Relaxed structures from a DFT study of an adatom of In on free-standing monolayer 1T-HfSe2

They can include metastable forms and reference structures, such as a clean host or a free molecule. Learned potentials proposed many of the starting structures, and made any amorphous part.

A slab (Hf36InSe72, charge +1), relaxed in r2SCAN+rVV10:
109
Lattice="22.5286 0 0 -11.2643 19.5103 0 0 0 19" pbc="T T F"
Se 1.889 1.096 6.897
Se 5.641 1.095 6.921
Se 9.389 1.094 6.928
Se 13.137 1.095 6.924
Se 16.886 1.097 6.901
Se 20.652 1.084 6.892
Se 0.016 4.34 6.897
Se 7.517 4.344 6.942
Se 11.261 4.343 6.944
Se 14.996 4.35 6.921
Se 18.758 4.34 6.899
Se 3.781 4.351 6.917
Se -1.876 7.588 6.91
Se 1.891 7.59 6.922
Se 5.643 7.589 6.942
Se 13.134 7.588 6.942
Se 16.885 7.589 6.922
Se -3.756 10.838 6.914
Se 0.004 10.839 6.915
Se 3.764 10.835 6.928
Se 7.515 10.832 6.943
Se 11.261 10.832 6.942
Se 15.012 10.835 6.928
Se -5.633 14.089 6.914
Se -1.876 14.092 6.912
Se 1.881 14.09 6.915
Se 5.639 14.081 6.924
Se 9.388 14.064 6.92
Se 13.137 14.08 6.922
Se -7.509 17.343 6.909
Se -3.753 17.347 6.913
Se 0.001 17.347 6.915
Se 3.757 17.344 6.913
Se 7.515 17.327 6.901
Se 11.26 17.327 6.899
Se 9.388 7.588 6.953
Hf -1.875 3.282 8.401
Hf 1.932 3.284 8.433
Hf 16.847 3.281 8.439
Hf 9.388 16.196 8.439
Hf -11.24 19.495 8.401
Hf 7.484 19.495 8.403
Hf 3.772 -0.001 8.462
Hf 5.657 3.253 8.496
Hf 9.389 3.254 8.499
Hf 13.122 3.253 8.5
Hf -3.758 6.521 8.465
Hf 0.009 6.522 8.464
Hf 3.769 6.524 8.497
Hf 7.517 6.507 8.513
Hf 11.263 6.507 8.513
Hf 15.011 6.522 8.498
Hf -5.63 9.763 8.475
Hf -1.876 9.763 8.467
Hf 1.878 9.764 8.475
Hf 5.635 9.755 8.499
Hf 9.389 9.751 8.512
Hf 13.143 9.754 8.498
Hf -7.501 13.004 8.475
Hf -3.752 13.009 8.469
Hf -0.002 13.009 8.47
Hf 3.749 13.005 8.476
Hf 7.499 12.987 8.499
Hf 11.278 12.987 8.499
Hf -9.373 16.245 8.464
Hf 5.62 16.245 8.467
Hf -5.626 16.257 8.465
Hf -1.877 16.257 8.469
Hf 1.871 16.256 8.467
Hf -3.749 19.507 8.475
Hf -0.006 19.507 8.477
Hf 3.736 19.507 8.468
Se 0.002 2.17 9.999
Se 3.744 2.168 10.023
Se 7.51 2.159 10.05
Se 15.031 2.168 10.028
Se 18.775 2.17 10.001
Se -1.876 5.402 10.007
Se 1.873 5.41 10.023
Se 16.904 5.412 10.026
Se -3.75 8.668 10.029
Se -0.002 8.668 10.029
Se -5.627 11.926 10.033
Se -1.876 11.923 10.027
Se 1.874 11.926 10.034
Se -7.509 15.181 10.028
Se -3.755 15.176 10.027
Se 0.001 15.176 10.028
Se 3.757 15.18 10.03
Se 7.516 15.185 10.027
Se 11.262 15.185 10.026
Se -9.401 18.436 10.006
Se -5.637 18.426 10.027
Se -1.877 18.423 10.033
Se 1.883 18.425 10.031
Se 5.65 18.436 10.011
Se 9.389 18.428 10.002
Se 11.265 2.159 10.052
Se 5.628 5.417 10.055
Se 9.388 5.415 10.066
Se 13.148 5.418 10.057
Se 3.748 8.676 10.05
Se 7.506 8.675 10.065
Se 11.271 8.675 10.065
Se 15.028 8.677 10.05
Se 5.625 11.928 10.051
Se 9.388 11.929 10.056
Se 13.152 11.929 10.05
In 20.655 1.088 12.108

A slab (Hf36InSe72, charge +1), relaxed in r2SCAN+rVV10:
109
Lattice="22.5286 0 0 -11.2643 19.5103 0 0 0 19" pbc="T T F"
Se 1.908 1.102 6.864
Se 5.66 1.105 6.924
Se 16.87 1.104 6.926
Se 20.621 1.102 6.865
Se 0.001 4.331 6.918
Se 3.786 4.347 6.925
Se 18.744 4.347 6.923
Se -1.884 7.585 6.925
Se 1.885 7.585 6.926
Se 5.645 7.584 6.946
Se 16.884 7.584 6.943
Se -3.76 10.835 6.926
Se 0.001 10.839 6.921
Se 3.761 10.835 6.928
Se 7.516 10.828 6.94
Se 11.264 10.824 6.946
Se 15.013 10.828 6.937
Se -5.634 14.086 6.918
Se -1.876 14.094 6.92
Se 1.878 14.094 6.922
Se 5.635 14.087 6.921
Se 9.39 14.061 6.914
Se 13.138 14.06 6.911
Se -7.512 17.347 6.911
Se 7.512 17.347 6.915
Se 11.264 17.311 6.859
Se -3.749 17.352 6.926
Se 0.001 17.354 6.936
Se 3.751 17.352 6.928
Se 9.394 1.096 6.955
Se 13.136 1.095 6.955
Se 7.524 4.341 6.961
Se 11.264 4.339 6.971
Se 15.005 4.34 6.959
Se 9.392 7.581 6.963
Se 13.136 7.581 6.962
Hf 0 -0.001 8.294
Hf 3.798 0.02 8.433
Hf 18.73 0.017 8.436
Hf 1.915 3.282 8.436
Hf 20.614 3.28 8.436
Hf 9.382 16.21 8.429
Hf 13.149 16.21 8.426
Hf 7.528 -0.002 8.498
Hf 11.264 0 8.51
Hf 5.657 3.266 8.511
Hf 9.395 3.255 8.529
Hf 13.134 3.255 8.528
Hf 16.872 3.265 8.51
Hf -3.761 6.52 8.493
Hf 0 6.516 8.472
Hf 3.763 6.522 8.495
Hf 7.518 6.509 8.522
Hf 11.265 6.504 8.533
Hf 15.013 6.508 8.52
Hf 9.386 9.747 8.513
Hf 13.144 9.747 8.512
Hf -5.631 9.755 8.492
Hf -1.876 9.76 8.477
Hf 1.876 9.76 8.478
Hf 5.632 9.756 8.495
Hf -7.496 12.992 8.482
Hf -3.75 13.007 8.473
Hf -0.001 13.007 8.477
Hf 3.749 13.006 8.476
Hf 7.497 12.992 8.486
Hf 11.265 12.978 8.496
Hf -5.622 16.254 8.466
Hf -1.874 16.255 8.481
Hf 1.874 16.254 8.482
Hf 5.622 16.253 8.47
Hf 3.736 19.507 8.5
Se 0 2.141 9.976
Se 3.739 2.157 10.024
Se 18.79 2.159 10.024
Se -1.873 5.405 10.027
Se 1.873 5.404 10.027
Se -3.748 8.675 10.047
Se 0 8.667 10.035
Se 3.748 8.675 10.05
Se -5.628 11.93 10.043
Se -1.877 11.924 10.035
Se 1.877 11.924 10.036
Se 5.629 11.93 10.046
Se -7.522 15.185 10.017
Se -3.761 15.176 10.033
Se 0 15.172 10.039
Se 3.761 15.176 10.036
Se 7.523 15.185 10.021
Se 11.266 15.192 10.014
Se -9.409 18.437 9.971
Se -5.65 18.427 10.025
Se 5.651 18.428 10.028
Se 9.411 18.438 9.973
Se 7.504 2.159 10.069
Se 11.265 2.16 10.082
Se 15.026 2.16 10.069
Se 5.623 5.42 10.066
Se 9.384 5.421 10.086
Se 13.146 5.421 10.085
Se 16.905 5.421 10.064
Se 7.503 8.679 10.069
Se 11.265 8.679 10.077
Se 15.027 8.679 10.066
Se 9.384 11.932 10.054
Se 13.147 11.932 10.052
Se -1.881 18.416 10.056
Se 1.882 18.417 10.058
In -11.26 19.505 12.141

A slab (Hf36InSe72, net moment 1 μB), relaxed in r2SCAN+rVV10:
109
Lattice="22.5286 0 0 -11.2643 19.5103 0 0 0 19" pbc="T T F"
Se 1.909 1.106 6.893
Se 5.657 1.105 6.947
Se 20.618 1.104 6.887
Se 0 4.338 6.947
Se 3.783 4.353 6.948
Se 18.742 4.353 6.948
Se -7.511 17.346 6.95
Se 11.262 17.309 6.888
Se 9.393 1.096 6.981
Se 13.135 1.096 6.978
Se 16.869 1.106 6.955
Se 7.522 4.346 6.988
Se 11.263 4.343 6.994
Se 15.005 4.346 6.989
Se -1.886 7.592 6.964
Se 1.883 7.591 6.961
Se 5.643 7.59 6.983
Se 9.391 7.586 6.996
Se 13.136 7.586 7
Se 16.883 7.59 6.981
Se -3.761 10.838 6.974
Se -0.001 10.842 6.965
Se 3.76 10.839 6.975
Se 7.514 10.831 6.982
Se 11.263 10.825 6.992
Se 15.012 10.83 6.981
Se -5.635 14.086 6.964
Se -1.878 14.094 6.965
Se 1.877 14.094 6.969
Se 5.633 14.086 6.965
Se 9.389 14.059 6.957
Se 13.136 14.058 6.951
Se 7.511 17.347 6.953
Se -3.751 17.35 6.959
Se 0 17.351 6.973
Se 3.75 17.35 6.963
Hf -0.001 -0.001 8.32
Hf 3.797 0.022 8.467
Hf 7.525 0.001 8.529
Hf 11.262 0.002 8.538
Hf 14.999 0 8.532
Hf 18.729 0.022 8.469
Hf 1.915 3.278 8.466
Hf 5.654 3.263 8.536
Hf 16.872 3.264 8.538
Hf 20.612 3.278 8.463
Hf -3.762 6.517 8.528
Hf -0.001 6.511 8.506
Hf 3.761 6.516 8.529
Hf -5.632 9.754 8.538
Hf -1.877 9.759 8.522
Hf 1.875 9.758 8.523
Hf 5.629 9.754 8.539
Hf -7.497 12.994 8.53
Hf -3.75 13.009 8.522
Hf -0.001 13.009 8.526
Hf 3.748 13.008 8.526
Hf 7.495 12.993 8.533
Hf 11.264 12.977 8.542
Hf 9.38 16.21 8.468
Hf 13.145 16.21 8.463
Hf -5.625 16.258 8.508
Hf -1.876 16.26 8.524
Hf 1.873 16.259 8.526
Hf 5.621 16.257 8.512
Hf 9.392 3.253 8.552
Hf 13.133 3.253 8.554
Hf 7.514 6.504 8.554
Hf 11.262 6.5 8.564
Hf 15.011 6.505 8.555
Hf 9.384 9.745 8.557
Hf 13.141 9.745 8.555
Se -0.002 2.142 10.006
Se -9.411 18.438 10.006
Se 9.409 18.439 10.006
Se 3.737 2.158 10.054
Se 7.502 2.16 10.101
Se 11.262 2.159 10.108
Se 15.023 2.161 10.102
Se 18.788 2.159 10.055
Se -1.874 5.399 10.063
Se 1.871 5.4 10.06
Se 5.622 5.416 10.1
Se 9.381 5.415 10.115
Se 13.143 5.416 10.119
Se 16.904 5.417 10.098
Se -3.749 8.67 10.092
Se -0.002 8.661 10.076
Se 3.747 8.669 10.093
Se 7.5 8.672 10.108
Se 11.263 8.672 10.119
Se 15.024 8.674 10.108
Se -5.63 11.929 10.092
Se -1.879 11.922 10.082
Se 1.875 11.922 10.086
Se 5.627 11.927 10.092
Se 9.383 11.929 10.102
Se 13.144 11.929 10.097
Se -7.526 15.188 10.063
Se -3.764 15.178 10.077
Se -0.002 15.174 10.086
Se 3.76 15.178 10.08
Se 7.524 15.188 10.067
Se 11.264 15.192 10.054
Se -5.651 18.43 10.061
Se -1.883 18.421 10.094
Se 1.879 18.42 10.092
Se 5.65 18.432 10.067
In 0.005 0.003 12.113

A slab (Hf36InSe72, net moment 1 μB), relaxed in r2SCAN+rVV10:
109
Lattice="22.5286 0 0 -11.2643 19.5103 0 0 0 19" pbc="T T F"
Se 1.895 1.096 6.932
Se 16.882 1.095 6.929
Se 20.648 1.086 6.925
Se 0.016 4.348 6.938
Se 18.758 4.345 6.927
Se 7.508 17.326 6.933
Se 11.264 17.325 6.924
Se 5.644 1.093 6.971
Se 9.388 1.09 6.979
Se 13.13 1.092 6.969
Se 7.515 4.344 6.987
Se 11.259 4.342 6.979
Se 3.783 4.353 6.953
Se 14.991 4.354 6.957
Se -1.877 7.595 6.96
Se 1.889 7.595 6.974
Se 5.641 7.59 6.985
Se 9.387 7.588 6.994
Se 13.134 7.59 6.981
Se 16.885 7.595 6.971
Se -3.755 10.843 6.979
Se 0.001 10.843 6.976
Se 3.759 10.837 6.983
Se 7.512 10.831 6.98
Se 11.262 10.831 6.983
Se 15.016 10.837 6.975
Se -5.629 14.089 6.974
Se -1.877 14.091 6.984
Se 1.875 14.089 6.976
Se 5.631 14.077 6.969
Se 9.387 14.059 6.951
Se 13.142 14.078 6.968
Se -7.503 17.341 6.96
Se -3.751 17.343 6.973
Se -0.004 17.343 6.978
Se 3.749 17.341 6.953
Hf -1.877 3.282 8.437
Hf -11.239 19.495 8.432
Hf 7.485 19.496 8.437
Hf 15.004 0 8.508
Hf 1.935 3.284 8.47
Hf 5.657 3.252 8.542
Hf 9.39 3.254 8.544
Hf 13.122 3.252 8.539
Hf 16.845 3.283 8.468
Hf -3.761 6.518 8.511
Hf 0.006 6.52 8.512
Hf 3.768 6.523 8.543
Hf 15.011 6.523 8.539
Hf -5.63 9.762 8.532
Hf -1.878 9.761 8.53
Hf 1.877 9.763 8.534
Hf 5.636 9.755 8.545
Hf 13.143 9.754 8.543
Hf -7.502 13.005 8.53
Hf -3.753 13.009 8.54
Hf -0.002 13.009 8.54
Hf 3.749 13.006 8.532
Hf 7.5 12.989 8.538
Hf 11.279 12.988 8.537
Hf -9.375 16.246 8.507
Hf 5.623 16.247 8.506
Hf 9.389 16.196 8.465
Hf -5.627 16.257 8.528
Hf -1.877 16.257 8.539
Hf 1.874 16.259 8.527
Hf -7.493 19.508 8.509
Hf -3.749 19.507 8.532
Hf -0.005 19.507 8.531
Hf 7.517 6.506 8.553
Hf 11.263 6.507 8.552
Hf 9.391 9.751 8.552
Se 0.003 2.168 10.036
Se 18.772 2.169 10.032
Se -1.875 5.398 10.049
Se -9.404 18.437 10.046
Se 5.653 18.437 10.046
Se 9.389 18.423 10.032
Se 3.744 2.169 10.065
Se 7.51 2.163 10.105
Se 11.269 2.163 10.097
Se 15.035 2.171 10.07
Se 1.874 5.407 10.069
Se 5.632 5.418 10.098
Se 9.39 5.417 10.11
Se 13.149 5.417 10.096
Se 16.902 5.407 10.068
Se -3.752 8.661 10.089
Se 0 8.662 10.085
Se 3.752 8.673 10.105
Se 7.51 8.674 10.107
Se 11.27 8.674 10.112
Se 15.026 8.673 10.098
Se -5.631 11.924 10.094
Se -1.876 11.92 10.098
Se 1.881 11.924 10.095
Se 5.631 11.929 10.1
Se 9.39 11.929 10.094
Se 13.147 11.928 10.1
Se -7.516 15.183 10.087
Se -3.757 15.177 10.094
Se 0.006 15.179 10.099
Se 3.765 15.182 10.081
Se 7.521 15.187 10.067
Se 11.258 15.185 10.061
Se -5.641 18.43 10.085
Se -1.874 18.428 10.094
Se 1.889 18.431 10.084
In 20.656 1.081 12.076

A slab (Hf36InSe72, charge +1), relaxed in HSE06:
109
Lattice="22.623 0 0 -11.3115 19.5921 0 0 0 19" pbc="T T F"
Se 1.893 1.102 6.866
Se 5.66 1.098 6.879
Se 9.426 1.096 6.878
Se 13.192 1.097 6.875
Se 16.96 1.101 6.863
Se 20.739 1.089 6.861
Se 0.015 4.355 6.866
Se 3.79 4.366 6.877
Se 7.543 4.359 6.888
Se 11.309 4.359 6.887
Se 15.063 4.366 6.873
Se 18.839 4.355 6.864
Se -1.884 7.617 6.869
Se 1.895 7.619 6.878
Se 5.661 7.619 6.888
Se 9.426 7.62 6.893
Se 13.191 7.62 6.887
Se 16.959 7.62 6.876
Se -3.772 10.884 6.868
Se 0.002 10.884 6.868
Se 3.776 10.882 6.878
Se 7.544 10.881 6.887
Se 11.309 10.881 6.888
Se 15.077 10.883 6.878
Se 1.888 14.15 6.868
Se 5.661 14.143 6.876
Se 9.427 14.128 6.875
Se 13.192 14.143 6.878
Se -5.658 14.15 6.869
Se -1.885 14.151 6.866
Se -7.543 17.418 6.871
Se -3.771 17.419 6.869
Se 0 17.418 6.868
Se 3.773 17.417 6.868
Se 7.548 17.403 6.864
Se 11.305 17.403 6.865
Hf -1.885 3.295 8.373
Hf 1.94 3.298 8.405
Hf 9.427 3.268 8.444
Hf 13.174 3.267 8.448
Hf 16.915 3.297 8.402
Hf -3.776 6.549 8.424
Hf 0.007 6.549 8.426
Hf 15.071 6.551 8.448
Hf -5.654 9.805 8.429
Hf -1.885 9.804 8.423
Hf 1.884 9.805 8.429
Hf 5.657 9.796 8.444
Hf 13.196 9.796 8.444
Hf 7.53 13.042 8.449
Hf -7.533 13.059 8.429
Hf -3.768 13.064 8.424
Hf -0.002 13.064 8.424
Hf 3.763 13.059 8.428
Hf -9.414 16.313 8.426
Hf -5.649 16.324 8.425
Hf -1.885 16.325 8.424
Hf 1.879 16.324 8.422
Hf 5.644 16.313 8.424
Hf 9.427 16.264 8.403
Hf -11.287 19.578 8.374
Hf -7.523 19.59 8.427
Hf -3.764 19.588 8.43
Hf -0.006 19.588 8.428
Hf 3.752 19.59 8.423
Hf 7.516 19.579 8.373
Hf 5.68 3.267 8.451
Hf 7.546 6.534 8.455
Hf 11.307 6.534 8.454
Hf 3.783 6.552 8.451
Hf 9.427 9.791 8.455
Hf 11.323 13.041 8.45
Se -0.001 2.178 9.972
Se 3.765 2.178 9.988
Se 7.544 2.17 10.003
Se 11.31 2.17 10.001
Se 15.088 2.178 9.985
Se 18.852 2.178 9.97
Se -1.886 5.43 9.973
Se 1.883 5.438 9.987
Se 5.655 5.443 10.006
Se 9.427 5.439 10.009
Se 13.198 5.442 10.004
Se 16.97 5.438 9.985
Se -3.768 8.707 9.986
Se -0.003 8.708 9.987
Se 3.765 8.715 10.002
Se 7.538 8.711 10.009
Se 11.315 8.71 10.009
Se 15.088 8.714 10.001
Se -5.652 11.976 9.988
Se -1.885 11.974 9.983
Se 1.882 11.976 9.988
Se 5.648 11.976 10.002
Se 9.426 11.975 10.005
Se 13.205 11.976 10.002
Se -7.54 15.242 9.988
Se -3.77 15.239 9.984
Se 0.001 15.239 9.983
Se 3.77 15.242 9.986
Se 7.544 15.244 9.986
Se 11.308 15.244 9.987
Se -9.438 18.511 9.974
Se -5.657 18.503 9.988
Se -1.884 18.5 9.988
Se 1.888 18.503 9.986
Se 5.667 18.511 9.971
Se 9.426 18.504 9.971
In 20.744 1.089 12.139

A slab (Hf36InSe72, charge +1), relaxed in HSE06:
109
Lattice="22.623 0 0 -11.3115 19.5921 0 0 0 19" pbc="T T F"
Se 1.914 1.104 6.83
Se 20.71 1.104 6.83
Se 11.312 17.383 6.83
Se 5.68 1.106 6.881
Se 9.432 1.098 6.903
Se 13.193 1.098 6.902
Se 16.944 1.106 6.881
Se 0 4.348 6.88
Se 3.798 4.365 6.881
Se 7.553 4.361 6.909
Se 11.312 4.359 6.917
Se 15.071 4.36 6.909
Se 18.826 4.365 6.881
Se -1.891 7.619 6.886
Se 1.892 7.619 6.886
Se 5.667 7.619 6.903
Se 9.431 7.617 6.918
Se 13.193 7.617 6.918
Se 16.957 7.619 6.903
Se -3.776 10.881 6.892
Se 0 10.884 6.885
Se 3.776 10.882 6.892
Se 7.547 10.876 6.904
Se 11.312 10.871 6.91
Se 15.077 10.876 6.903
Se -5.659 14.145 6.887
Se 5.66 14.145 6.887
Se 9.43 14.12 6.882
Se 13.193 14.12 6.882
Se -1.886 14.15 6.885
Se 1.886 14.15 6.885
Se -7.546 17.418 6.88
Se -3.768 17.421 6.886
Se 0 17.421 6.891
Se 3.769 17.421 6.886
Se 7.547 17.418 6.88
Hf 0 -0.001 8.268
Hf 3.815 0.02 8.399
Hf 18.809 0.019 8.4
Hf 1.924 3.294 8.399
Hf 20.7 3.294 8.4
Hf 0 6.542 8.434
Hf -1.883 9.801 8.442
Hf 1.884 9.801 8.442
Hf -3.765 13.061 8.442
Hf 0 13.061 8.443
Hf 3.766 13.06 8.443
Hf -5.646 16.322 8.434
Hf -1.881 16.323 8.442
Hf 1.882 16.323 8.442
Hf 5.647 16.321 8.434
Hf 9.421 16.279 8.4
Hf 13.203 16.278 8.4
Hf 11.312 -0.001 8.457
Hf 5.683 3.281 8.463
Hf 9.435 3.269 8.475
Hf 13.189 3.269 8.475
Hf 16.942 3.28 8.463
Hf -3.777 6.549 8.453
Hf 3.778 6.549 8.453
Hf 7.548 6.536 8.476
Hf 11.312 6.531 8.484
Hf 15.076 6.536 8.475
Hf -5.654 9.796 8.458
Hf 5.655 9.796 8.458
Hf 9.425 9.787 8.476
Hf 13.199 9.787 8.476
Hf -7.528 13.046 8.453
Hf 7.529 13.046 8.454
Hf 11.312 13.03 8.464
Hf -3.751 19.59 8.453
Hf 3.751 19.59 8.453
Se 0 2.15 9.943
Se -9.449 18.517 9.943
Se 9.45 18.517 9.943
Se 3.759 2.17 9.984
Se 7.538 2.171 10.021
Se 11.312 2.169 10.029
Se 15.085 2.171 10.021
Se 18.864 2.17 9.985
Se -1.882 5.428 9.989
Se 1.882 5.428 9.989
Se 5.65 5.443 10.021
Se 9.424 5.441 10.037
Se 13.2 5.441 10.037
Se 16.974 5.442 10.021
Se -3.764 8.709 10.012
Se 0 8.702 10
Se 3.764 8.709 10.013
Se 7.535 8.711 10.03
Se 11.312 8.71 10.037
Se 15.089 8.711 10.029
Se -5.651 11.978 10.013
Se -1.884 11.974 10.003
Se 1.885 11.973 10.003
Se 5.652 11.978 10.013
Se 9.423 11.978 10.022
Se 13.201 11.978 10.022
Se -7.552 15.249 9.989
Se -3.775 15.241 10
Se 0 15.238 10.002
Se 3.776 15.241 10
Se 7.552 15.249 9.99
Se 11.312 15.252 9.985
Se -5.669 18.508 9.989
Se -1.887 18.498 10.012
Se 1.888 18.498 10.012
Se 5.67 18.508 9.989
In 0.003 -0.001 12.17

A slab (Hf36InSe72, net moment 1 μB), relaxed in HSE06:
109
Lattice="22.623 0 0 -11.3115 19.5921 0 0 0 19" pbc="T T F"
Se 1.898 1.099 6.9
Se 5.663 1.097 6.926
Se 9.427 1.094 6.927
Se 13.189 1.096 6.924
Se 16.958 1.098 6.897
Se 20.735 1.088 6.898
Se 0.015 4.359 6.905
Se 3.793 4.367 6.912
Se 7.545 4.36 6.939
Se 11.308 4.359 6.931
Se 15.059 4.367 6.918
Se 18.838 4.357 6.892
Se -1.886 7.619 6.913
Se 1.896 7.621 6.926
Se 5.663 7.619 6.937
Se 9.426 7.619 6.945
Se 13.191 7.619 6.933
Se 16.956 7.621 6.924
Se -3.773 10.884 6.922
Se 0.001 10.884 6.918
Se 3.776 10.882 6.93
Se 7.545 10.879 6.933
Se 11.308 10.879 6.938
Se 15.077 10.881 6.923
Se -5.657 14.148 6.92
Se -1.886 14.15 6.923
Se 1.886 14.149 6.92
Se 5.659 14.14 6.925
Se 9.427 14.124 6.915
Se 13.193 14.139 6.926
Se -7.54 17.415 6.918
Se -3.77 17.417 6.918
Se -0.001 17.417 6.922
Se 3.771 17.415 6.909
Se 7.544 17.401 6.904
Se 11.308 17.4 6.895
Hf -1.887 3.293 8.41
Hf 1.942 3.296 8.44
Hf 16.918 3.294 8.44
Hf 9.429 16.265 8.44
Hf -11.287 19.576 8.409
Hf 7.518 19.579 8.413
Hf 15.069 0 8.468
Hf 5.681 3.264 8.498
Hf 9.43 3.266 8.495
Hf 13.179 3.265 8.495
Hf -3.778 6.542 8.469
Hf 0.005 6.545 8.469
Hf 3.782 6.549 8.498
Hf 7.548 6.532 8.505
Hf 11.311 6.533 8.504
Hf 15.073 6.548 8.495
Hf -5.655 9.801 8.481
Hf -1.887 9.799 8.476
Hf 1.884 9.802 8.48
Hf 5.66 9.795 8.495
Hf 9.431 9.79 8.506
Hf 13.198 9.794 8.494
Hf 7.533 13.044 8.496
Hf 11.325 13.041 8.498
Hf -7.535 13.058 8.482
Hf -3.77 13.062 8.48
Hf -0.003 13.062 8.48
Hf 3.765 13.06 8.48
Hf -9.416 16.313 8.472
Hf -5.651 16.323 8.478
Hf -1.886 16.325 8.48
Hf 1.883 16.327 8.476
Hf 5.648 16.316 8.469
Hf -7.524 19.589 8.471
Hf -3.764 19.588 8.482
Hf -0.003 19.589 8.481
Se 0.001 2.177 10.013
Se 3.764 2.177 10.029
Se 15.094 2.178 10.036
Se 18.853 2.177 10.009
Se -1.883 5.425 10.014
Se 1.883 5.433 10.032
Se 16.972 5.433 10.033
Se -3.767 8.701 10.041
Se -0.001 8.702 10.036
Se -5.651 11.974 10.041
Se -1.884 11.971 10.039
Se 1.885 11.974 10.04
Se -7.543 15.243 10.043
Se -3.77 15.238 10.038
Se 0.003 15.239 10.041
Se 3.776 15.242 10.035
Se 7.55 15.246 10.035
Se 11.308 15.244 10.03
Se -9.438 18.511 10.014
Se -5.66 18.504 10.04
Se -1.883 18.501 10.041
Se 1.893 18.505 10.038
Se 5.672 18.511 10.014
Se 9.428 18.502 10.011
Se 7.544 2.17 10.058
Se 11.314 2.169 10.05
Se 5.656 5.44 10.054
Se 9.429 5.438 10.063
Se 13.202 5.44 10.052
Se 3.767 8.711 10.056
Se 7.54 8.709 10.06
Se 11.317 8.708 10.066
Se 15.09 8.71 10.051
Se 5.651 11.976 10.053
Se 9.428 11.975 10.053
Se 13.205 11.975 10.056
In 20.759 1.088 12.108

A slab (Hf36InSe72, net moment 1 μB), relaxed in HSE06:
109
Lattice="22.623 0 0 -11.3115 19.5921 0 0 0 19" pbc="T T F"
Se 1.919 1.109 6.869
Se 5.68 1.107 6.916
Se 9.433 1.098 6.948
Se 13.192 1.097 6.945
Se 16.944 1.108 6.925
Se 20.707 1.107 6.861
Se 0.002 4.354 6.921
Se 3.798 4.368 6.913
Se 18.825 4.368 6.915
Se -1.89 7.622 6.933
Se 1.893 7.622 6.929
Se 5.667 7.621 6.948
Se 16.958 7.62 6.945
Se -3.773 10.884 6.942
Se 0.001 10.887 6.935
Se 3.776 10.884 6.943
Se 7.546 10.878 6.946
Se 15.078 10.877 6.946
Se -5.656 14.146 6.936
Se 5.658 14.147 6.935
Se 9.431 14.12 6.927
Se 13.194 14.12 6.921
Se -1.884 14.153 6.937
Se 1.886 14.152 6.94
Se -7.541 17.42 6.925
Se -3.766 17.422 6.93
Se 0.001 17.422 6.944
Se 3.768 17.421 6.932
Se 7.546 17.42 6.927
Se 11.311 17.382 6.861
Se 7.554 4.362 6.952
Se 11.312 4.359 6.955
Se 15.072 4.362 6.953
Se 9.43 7.618 6.957
Se 13.194 7.618 6.961
Se 11.313 10.872 6.955
Hf 0 0.001 8.303
Hf 3.815 0.023 8.445
Hf 18.811 0.022 8.445
Hf 1.925 3.291 8.441
Hf 20.7 3.29 8.437
Hf 9.423 16.281 8.442
Hf 13.201 16.281 8.439
Hf 7.557 0.003 8.5
Hf 11.311 0.002 8.506
Hf 15.064 0 8.502
Hf 5.68 3.277 8.502
Hf 9.432 3.265 8.517
Hf 13.189 3.265 8.518
Hf 16.943 3.278 8.505
Hf -3.776 6.542 8.496
Hf 0.001 6.536 8.476
Hf 3.779 6.541 8.496
Hf 7.546 6.531 8.516
Hf 11.31 6.526 8.525
Hf 15.075 6.531 8.517
Hf -5.654 9.795 8.504
Hf -1.882 9.799 8.492
Hf 1.885 9.797 8.493
Hf 5.655 9.794 8.505
Hf 9.424 9.785 8.519
Hf 13.197 9.785 8.519
Hf -7.529 13.049 8.5
Hf 7.529 13.048 8.501
Hf 11.312 13.032 8.509
Hf -3.764 13.064 8.494
Hf 0.001 13.064 8.497
Hf 3.767 13.063 8.496
Hf -5.647 16.327 8.482
Hf -1.883 16.33 8.496
Hf 1.883 16.328 8.497
Hf 5.648 16.326 8.485
Se 0 2.149 9.985
Se 3.758 2.17 10.027
Se 18.865 2.171 10.027
Se -1.881 5.423 10.035
Se 1.881 5.424 10.032
Se 0 8.698 10.047
Se -3.778 15.241 10.05
Se 7.557 15.25 10.04
Se -7.556 15.25 10.038
Se 11.312 15.251 10.027
Se -9.451 18.516 9.985
Se -5.672 18.508 10.036
Se 5.673 18.51 10.041
Se 9.45 18.517 9.982
Se 7.537 2.172 10.072
Se 11.311 2.17 10.074
Se 15.086 2.172 10.072
Se 5.65 5.439 10.068
Se 9.423 5.439 10.078
Se 13.199 5.44 10.082
Se 16.974 5.441 10.064
Se -3.765 8.705 10.061
Se 3.766 8.705 10.062
Se 7.535 8.709 10.072
Se 11.311 8.708 10.083
Se 15.088 8.709 10.072
Se -5.653 11.977 10.061
Se -1.886 11.972 10.053
Se 1.886 11.971 10.056
Se 5.653 11.976 10.061
Se 9.424 11.977 10.069
Se 13.2 11.977 10.065
Se 0 15.238 10.059
Se 3.777 15.241 10.052
Se -1.888 18.5 10.066
Se 1.887 18.499 10.063
In 0.009 0.003 12.139
